Computed values

crystal	space group	case	theory	remark	result
C	Fd-3m	Al on C's site, charge -1, no free-carrier scattering, 1e20 defects/cm³	PBEsol (partly with r2SCAN force constants) + T-matrix and Boltzmann transport	the same calculation in r2SCAN missed its lab check on dopants that give free carriers	mean phonon-defect scattering rate from the force-constant change alone (4 THz) 0.20 ns⁻¹; mean phonon-defect scattering rate from the force-constant change alone (6 THz) 1.1 ns⁻¹; mean phonon-defect scattering rate from the force-constant change alone (8 THz) 3.9 ns⁻¹; mean phonon-defect scattering rate from the force-constant change alone (12 THz) 36 ns⁻¹; mean phonon-defect scattering rate from the force-constant change alone (16 THz) 200 ns⁻¹; mean phonon-defect scattering rate from the force-constant change alone (24 THz) 84 ns⁻¹
a free-standing (010) film of 6 cation layers cut from polar orthorhombic (Pca21) HfO2	-	polar axis c, 1×2 cell, bare	HSE06 on r2SCAN+rVV10 geometries	not checked against measurements; the k-mesh can miss a band edge	electron affinity (from the bulk band edge, mean of both faces) 2.43 eV
B4 ZnO	-	phosphorus incorporated on the oxygen sublattice (P_O), charge 0, spin 1/2, about C1 symmetry, nucleus: Zn with 3 O at 1.95 to 1.98 Å and 1 P at 2.29 Å, 2.29 Å from the atom with the most spin	DFT-HSE06	the isotropic part lacks core polarization	principal ⁶⁷Zn hyperfine value (smallest in size) 2.70 MHz; principal ⁶⁷Zn hyperfine value (middle in size) 5.08 MHz; principal ⁶⁷Zn hyperfine value (largest in size) 20.4 MHz
the reaction CH2CH* → C2H2* + H* on Si-terminated NbSi2(10-12)	-	-	harmonic transition-state theory on RPBE//rev-vdW-DF2	the barrier may be far too high, as the path may not begin at the reactant's lowest pose	log10 of the forward rate constant in s⁻¹ (200 °C) 5.8; log10 of the forward rate constant in s⁻¹ (300 °C) 7.0; log10 of the forward rate constant in s⁻¹ (400 °C) 7.8; log10 of the backward rate constant in s⁻¹ (300 °C, per site at unit coverages) 6.1
antipolar orthorhombic (Pbca) HfO2 with Ba on 3.12% of the cation sites and compensating vacancies on 1.56% of the O sites	-	clamped to the polar phase's (111) plane at -2% biaxial strain, in its own lowest orientation, one quasi-random Hf31BaO63 cell	DFT-PBEsol	not checked against measurements	energy relative to the polar Pca21 film -28.3 meV per formula unit
surface reaction MoNI(ads) + H(ads) → MoN(ads) + HI(ads) on Mo/N-terminated β-Mo₂N(001)	-	-	optB88-vdW//rev-vdW-DF2	the same calculation in rev-vdW-DF2 missed its lab check; only an estimate, as no saddle converged	activation barrier from the separately adsorbed reactants 2.52 eV
gaseous SiF3(OiPr)⁺	-	doublet, cation of: trifluoro(isopropoxy)silane	ωB97X-D3(BJ)	-	highest Hirshfeld spin population on one F atom 0.01; Hirshfeld spin population on the isopropoxo ligand 0.97
gaseous TiF2Cl	-	name: chlorodifluorotitanium	binary-encounter-Bethe (BEB) theory on Hartree-Fock orbitals with an ωB97M-V threshold	not checked against measurements; Hartree-Fock's electronic state may differ from DFT's; may be too high, from the shift of the highest orbital	electron-impact ionization rate coefficient (Maxwellian electrons, kT = 2 eV) 3e-16 m³/s; electron-impact ionization rate coefficient (Maxwellian electrons, kT = 3 eV) 2.2e-15 m³/s; electron-impact ionization rate coefficient (Maxwellian electrons, kT = 5 eV) 1.3e-14 m³/s; electron-impact ionization rate coefficient (Maxwellian electrons, kT = 10 eV) 6.1e-14 m³/s
dehydrated a-SiO₂ (strained, exposed Si sites, 1.4 free OH nm⁻²)	-	Si atom (bonded to 3 C and N; one of 2 alike) of intact adsorbed SiMe3(NHSiMe3), coverage 0.69 × 10¹⁴ cm⁻²	HSE06 ΔSCF on r2SCAN+rVV10 geometries	not checked against measurements; one small patch, and a learned potential made the glass; the surface is metastable, as it has a lower form	core-level Si 2p3/2 binding-energy shift (relative to Si bonded to N and 3 C in gaseous SiMe3(NHSiMe3)) 1.28 eV
self-diffusion of Ru along the hcp-Ru (10-11)/[1-210] symmetric tilt GB	-	-	DFT-PBEsol	the same calculation in r2SCAN missed its lab check	activation energy including any defect formation (along [1-210]) 3.69 eV; activation energy including any defect formation (along [10-1-2]) 4.63 eV
α-Al2O3	R-3c	Cl on O's site, charge +1, no free-carrier scattering, 1e20 defects/cm³, averaged over directions	PBEsol (partly with r2SCAN force constants) + T-matrix and Boltzmann transport	the same calculation in r2SCAN missed its lab check on dopants that give free carriers; the defect's scattering is probably a little low	lattice thermal conductivity at 200 K 55.3 W/(m K); lattice thermal conductivity at 400 K 22.5 W/(m K); lattice thermal conductivity at 600 K 14.8 W/(m K)
dicobalt hexacarbonyl tert-butylacetylene adsorbed on bare Ir(111)	-	not dissociated, surface concentration 0.63E14 cm-2	vdW-DF2	the same calculation in r2SCAN+rVV10 missed its lab check; at best metastable, as a reacted form is lower in r2SCAN+rVV10	adsorption energy (negative if bound) -0.41 eV
polar orthorhombic HfO₂ with Sn substituting for 6.25% of the cations	-	(111) film, in-plane biaxial strain +2%, a single quasi-random Hf₃₀Sn₂O₆₄ configuration	DFT (LDA)	not checked against measurements	lattice constant a 5.239 Å; lattice constant b 5.015 Å; lattice constant c 5.030 Å
WCl₅/chlorinated rutile-TiO₂(110) (Cl_t 2.6 nm⁻², Cl_br 2.6 nm⁻²)	-	not dissociated, surface concentration 0.87E14 cm-2	RPBE-D3//r2SCAN+rVV10	not checked against measurements; the gap nearly closes, so it's sensitive to the cell and method; depends on the slab's thickness	adsorption energy (negative if bound) -0.89 eV
ZnGaInO₄	P2/m	zinc antisite on the gallium site (Zn_Ga), Ga and Zn ordered in rows, charge -1, atom: Zn with 5 O at 1.98 to 2.33 Å, part of the defect	HSE06 ΔSCF on r2SCAN geometries	such values missed their lab check, which had only other elements	core-level Zn 2p binding-energy shift (relative to the perfect crystal) -0.60 eV
HfN	Fm-3m	platinum diffusing by the vacancy mechanism, on the Hf sublattice, in a pair with one Hf vacancy	optB86b-vdW on r2SCAN geometries	not checked against measurements; activation energies built on it missed their lab check	migration barrier (in all three dimensions) 3.53 eV; top of the highest hop in which the guest moves (above the lowest guest-vacancy pair) 3.53 eV
a-Si₃N₄ slab terminated by NH₂ (4.3 nm⁻²) and NH (4.3 nm⁻²)	-	reaction N-H* + Ge2H6 → N-GeH2(GeH3)* + H2, 1.16 nm² of surface per supercell	ωB97M-V//r2SCAN+rVV10	r2SCAN+rVV10 missed its lab check on barriers; its edge-sharing tetrahedra may be unusually reactive; one patch of a glass that a learned potential made; the slab has a lower form	activation barrier (from the adsorbed state) 2.05 eV; transition-state energy (relative to the separated reactants) 1.48 eV
SiHCl3 adsorbed on Si-terminated C54-TiSi2(111) precovered with 8.8 Si per nm²	-	1.36 nm² cell	rev-vdW-DF2	this method missed its lab check on clean surfaces; a pose with a barely broken bond is lower; an adsorbed state may be short-lived	change in adsorption energy from the clean surface (positive if weaker) -0.01 eV
gas-phase dissociative electron attachment e⁻ + SiMeEt → SiEt + CH3⁻	-	-	PBE0-D3(BJ)//ωB97X-D3(BJ)	not checked against measurements	thermochemical threshold energy at 0 K 3.14 eV
clean (110) surface of molybdenum	-	C atom (in C6H6N; bonded to H and 2 C, and to Mo of the surface; C-C 1.43 to 1.46 Å, C-surface Mo 2.25 Å; one of 2 alike) of the adsorbed product of the step aniline → NHPh* + H* (aniline dissociates at a bond to H), coverage 0.89 × 10¹⁴ cm⁻²	r2SCAN ΔSCF on r2SCAN+rVV10 geometries	its lab check passed, but had no case like this; the product may have lower forms	core-level C 1s binding energy (from the Fermi level, calibrated to one measured line) 283.94 eV
amorphous form of Ga₂O₃	-	Ga atom (bonded to 5 O; 2.51 Å from the defect) at interstitial H (charge +1; as a hydroxyl; nearest metals Ga at 2.4 Å, Ga at 2.5 Å, Ga at 2.7 Å, Ga at 3.1 Å and Ga at 3.3 Å)	DFT-r2SCAN	not checked against measurements; a learned potential made the glass; includes a lasting rearrangement of the glass; without the cell's charged background, about 0.2 eV higher per unit of positive charge; with the core hole its sign may differ	initial-state Ga 1s binding-energy shift (relative to its element's mean in the defect-free film) 0.29 eV; initial-state Ga 1s binding-energy shift (relative to the same atom without the defect) 0.21 eV
Langmuir–Hinshelwood step CoCl₂(a) + Al(a) → AlCl(a) + CoCl(a) on the Al/Co-terminated (110) face of CoAl	-	-	harmonic transition-state theory on optB88-vdW//rev-vdW-DF2	the same calculation in rev-vdW-DF2 missed its lab check on barriers; the program warned about an electronic state; the saddle is only one stage's, and another may be higher; DFT didn't follow the whole path	log10 of the backward rate constant in s⁻¹ (300 °C, per site at unit coverages) 1.8
m-ZrO₂ (space group P21/c) with substitutional Y at 6.25% of cation sites and F at 3.12% of anion sites	-	fully relaxed, single Zr₃₀Y₂O₆₂F₂ SQS	r2SCAN+rVV10	-	mean Bader charge of Y 2.25 e; mean Bader charge of Zr 2.68 e; mean Bader charge of O -1.35 e; mean Bader charge of F -0.81 e
polar orthorhombic (Pca21) ZrO2 with Gd on 6.25% of the cation sites and compensating vacancies on 1.56% of the O sites	-	(111) film at +2% biaxial strain, one quasi-random Zr30Gd2O63 cell	r2SCAN+rVV10	-	density 5.990 g/cm³; effective polar phonon frequency 257 cm-1
H-passivated Si(100)-2×1 with each dimer atom bonded to one H	-	reaction Si-H* + MoOCl4 → Si-(MoOCl4·H)*, 1.18 nm² of surface per supercell	r2SCAN+rVV10	-	length of the new H-Mo bond in the product 1.65 Å; length of the new O-Si bond in the product 1.68 Å
gas-phase reaction AlCl2Br → AlCl2 + Br	-	-	a collision-limit estimate on CCSD(T)//PBE0-D3(BJ)	not checked against measurements	log10 of an upper bound on the high-pressure rate constant in s⁻¹ (200 °C) -29.0; log10 of an upper bound on the high-pressure rate constant in s⁻¹ (300 °C) -21.1; log10 of an upper bound on the high-pressure rate constant in s⁻¹ (400 °C) -15.5
an isolated pair of neutral Zn and As atoms	-	lowest electronic state found, relative to the separate atoms	scalar-relativistic Hartree-Fock	not checked against measurements	interaction energy (0.6 Å apart) 869.6 eV; interaction energy (0.7 Å apart) 508.4 eV; interaction energy (0.8 Å apart) 299.1 eV; interaction energy (0.9 Å apart) 172.8 eV; interaction energy (1 Å apart) 103.9 eV; interaction energy (1.1 Å apart) 65.21 eV
amorphous Ga-Zn mixed oxide with a molar Ga-to-Zn ratio of 1:5	-	O atom (bonded to 4 Zn at 1.95 to 2.09 Å), quenched, defect-free, sample ID 2	r2SCAN with semicore states	such values missed their lab check; a learned potential made the glass; the sign means little, as η is near 1	quadrupole coupling C_Q of ¹⁷O -2.01 MHz
layered hexagonal (held flat) GaN with Ti on 18.8% of the cation sites and compensating vacancies on 6.25% of the cation sites	-	stress-free, one quasi-random Ga36Ti9N48 cell	DFT (LDA)	not checked against measurements	energy relative to the wurtzite phase 260.6 meV per formula unit
gaseous SiF3(NiPr2)	-	name: (diisopropylamino)trifluorosilane	ωB97X-D3(BJ)	-	Hirshfeld charge on the Si atom 0.57 e; Hirshfeld charge on each F atom -0.19 e; Hirshfeld charge on the diisopropylamido ligand 0.00 e
an isolated pair of neutral Co and Ru atoms	-	lowest electronic state found, relative to the separate atoms	scalar-relativistic CCSD(T)	not checked against measurements	interaction energy (0.3 Å apart) 7668.1 eV; interaction energy (0.35 Å apart) 5146.9 eV; interaction energy (0.4 Å apart) 3573.6 eV; interaction energy (0.45 Å apart) 2547.7 eV; interaction energy (0.5 Å apart) 1868.5 eV; interaction energy (0.6 Å apart) 1008.7 eV
3C-SiC	F-43m	lithium incorporated on the silicon sublattice (Li_Si), charge q = 0, 2S = 3, n_def = 1×10²⁰ cm⁻³	r2SCAN + T-matrix and Boltzmann transport	this method missed its lab check; leaves out scattering by the defect's spin or reorientation; the change in the bonds probably reaches beyond the atoms calculated	mean phonon-defect scattering rate (2 THz) 0.45 ns⁻¹; mean phonon-defect scattering rate (3 THz) 2.5 ns⁻¹; mean phonon-defect scattering rate (4 THz) 9.1 ns⁻¹; mean phonon-defect scattering rate (6 THz) 98 ns⁻¹; mean phonon-defect scattering rate (8 THz) 170 ns⁻¹; mean phonon-defect scattering rate (12 THz) 91 ns⁻¹